Calculated properties

AlCdCsTe₃ in No. 20 was studied in HSE06, where its calculated band gap equals 2.67 eV.
F₃O₃Rb₂SrTa in No. 160 was studied in r2SCAN, where its bulk modulus equals 69 GPa.
Nb2W5C4O2N2 in P63/mmc was studied in r2SCAN, where its volume equals 10.8 Å³ per atom.
Na2La7 in P-3m1 was studied in r²SCAN+rVV10, where its formation energy equals 0.01 eV per atom.
Within r2SCAN, CoIr7Au in P-3m1 is found to have a largest atomic moment of 2.10 μB, a magnetisation of 0.00 T, a size of the spin polarisation at Fermi level of 0.00 % and a lead of parallel spins over the best other order of -10 meV per magnetic atom.
OSe₃Te in No. 1 was studied in r²SCAN+D4, where its magnetic moment equals 0.00 μB per atom.
ordered Cs₂In₁.₅Al₀.₅SiP₄ in No. 5 was studied in r²SCAN+rVV10, where its shear modulus equals 21 GPa and its Young's modulus equals 52 GPa.
The (100) surface of LiTi2TaN4 in Pmma was studied in r2SCAN, where its work function equals 3.22 eV.
Within PBEsol, an Al₆GeTi₃(151) slab in No. 65 is found to have a surface energy of 1.52 J/m².
Within r2SCAN, the (211) surface of TaRe in Pm-3m is found to have a surface energy of 3.69 J/m².
CoNi₃Si₄ in No. 11 was studied in r2SCAN, where its elongation of the equilibrium shape equals 1.1, its flatness of the equilibrium shape equals 1.09, its share of the equilibrium shape on its main form of face equals 20 %, its mean surface energy of the equilibrium shape equals 1.98 J/m², its formation energy of a 5 nm particle equals -0.282 eV per atom and its sphericity of the equilibrium shape equals 0.94.
Within r2SCAN, CuHfKS₃ in No. 11 is found to have a volume of 22.2 Å³ per atom.
NaCl-type strontium selenide was studied in r²SCAN+rVV10, where its mean surface energy of the equilibrium shape equals 0.51 J/m², its share of the equilibrium shape on its main form of face equals 100 %, its flatness of the equilibrium shape equals 1, its elongation of the equilibrium shape equals 1, its sphericity of the equilibrium shape equals 0.81 and its formation energy of a 5 nm particle equals -2.242 eV per atom.
Within r2SCAN, Fe₄MoSb₄ in No. 87 is found to have a volume of 19.5 Å³ per atom.
Zn9B2N8 in P213 was studied in HSE06, where its calculated band gap equals 1.74 eV.
The (100) surface of La3CTe in Pnma was studied in PBEsol, where its surface energy equals 0.70 J/m².
Within r2SCAN, InNa₅O₄ in No. 59 is found to have a volume of 15.1 Å³ per atom.
Within r2SCAN, a C₃Hf₄Pb₂(0001) slab in No. 187 (remark: on the first side of (0001), next to Pb) is found to have a barrier to splitting gaseous H2 in r2SCAN of 1.62 eV, an energy of H2's fragments side by side in r2SCAN of 1.15 eV and a transition-state energy for splitting H2 in r2SCAN of 1.62 eV.
Pd₁₃Rh₂Y₅ in No. 123 was studied in r2SCAN, where its shear modulus equals 56 GPa and its Young's modulus equals 149 GPa.
C₄Sc₃V₂ in No. 166 was studied in r2SCAN, where its magnetic moment equals 0.00 μB per atom.
an InIrLa(210) slab in No. 62 was studied in r2SCAN (remark: on (210), next to Ir and La), where its energy of CH4's fragments side by side in r2SCAN equals -0.19 eV.
a Cu₆NbO₈(100) slab in No. 97 was studied in r2SCAN, where its work function equals 5.08 eV.
As measured, Cu2SiTe4Zn (stannite, I-42m) has a band gap of 1.47 eV (300 K, direct). Cu₂SiTe₄Zn in No. 31 was studied in HSE06, where its calculated band gap equals 1.26 eV.
a RuSn₄Sr(110) slab in No. 140 was studied in r2SCAN, where its surface energy equals 0.76 J/m².
Within the study of doping limits (r²SCAN, against HSE06's band edges), NaBiO₃ (sodium bismuthate) in No. 167 is found to have a p-type doping limit above the valence-band top of 1.80 eV and a n-type doping limit below the conduction-band bottom of -1.32 eV.
Within HSE06, C₄Sr₃Te in No. 12 is found to have a calculated least direct gap of 2.74 eV.
Within r²SCAN+D4, ITe₃V₃ in No. 156 is found to have a density of 6.02 g/cm³ and an energy above competing phases of 57 meV/atom.
Within r²SCAN+rVV10, B₂O₆S in No. 5 is found to have a volume of 9.0 Å³ per atom.
When CaTa2O6 (phase not stated) is measured, the band gap is 4.0 eV. CaTa₂O₆ (calcium metatantalate) in No. 162 was studied in HSE06, where its calculated band gap equals 5.85 eV.
anti-K2NiF4-type Bi₂Ca₄O was studied in DD-RSH-CAM with spin-orbit coupling, where its calculated band gap equals 1.04 eV.
Within r²SCAN+U, NiO₆U₂ in No. 150 is found to have a largest atomic moment of 1.69 μB, a magnetisation of 0.07 T and a lead of parallel spins over the best other order of -6 meV per magnetic atom.
Within LDA, a Hf₂N₁₀NaSc₇(0001) slab in No. 160 is found to have a surface energy of 1.19 J/m².